Simulation summary

| Crystal | Case | Theory | Remark | Result |
|---|---|---|---|---|
| shorted metal-ferroelectric-metal structure of Pca2_1 Hf₀.₅Zr₀.₅O₂(111) with Ru(0001) as top and bottom electrodes | 6 cation planes thick, ordered alloy, hcp Ru strained to fit the film, abrupt single-domain model, polarization counted from cubic fluorite, with Nb in place of the metal of the electrode's first plane at its top interface | TASK on r²SCAN+rVV10 geometries | not checked against measurements | difference between the polarities in the two interfaces' mean electron barrier (polarized up minus down) 0.00 eV |
| wurtzite Al₀.₆₇Sc₀.₃₃N(0001) film sandwiched between two W(110) electrodes under short-circuit boundary conditions | 8 cation planes thick, ordered alloy with zigzag chains of the rarer cation, bcc W strained to fit the film, abrupt single-domain model, with 1/3 N removed for each outermost cation at its top interface | r²SCAN+rVV10 | not checked against measurements | difference between the polarities in the two interfaces' mean electron barrier (polarized up minus down) -0.16 eV; energy difference between the polarities (polarized up minus down) 0.57 J/m²; voltage on the top electrode that makes both polarities equally stable (to first order) -0.26 V |
| short-circuited TiN(111)/Hf₀.₅Zr₀.₅O₂(001)/TiN(111) capacitor with a polar Pca2_1 film and Ti-terminated electrodes | 8 cation planes thick, ordered alloy, rock-salt TiN strained to fit the film, single domain, polarization counted from cubic fluorite, with Sn in place of all the outermost cations at its top interface | r²SCAN+rVV10 | not checked against measurements; an interface reacted | difference between the polarities in the two interfaces' mean electron barrier (polarized up minus down) -0.22 eV; energy difference between the polarities (polarized up minus down) -1.11 J/m²; voltage on the top electrode that makes both polarities equally stable (to first order) 1.29 V |
| shorted metal-ferroelectric-metal structure of Pca2_1 HfO₂(001) with W(110) as top and bottom electrodes | 8 cation planes thick, bcc W strained to fit the film, abrupt single-domain model, polarization counted from cubic fluorite, with 1/2 O removed for each outermost cation at its top interface | LDA on r²SCAN+rVV10 geometries | not checked against measurements | difference between the polarities in the two interfaces' mean electron barrier (polarized up minus down) -0.46 eV; energy difference between the polarities (polarized up minus down) 0.19 J/m² |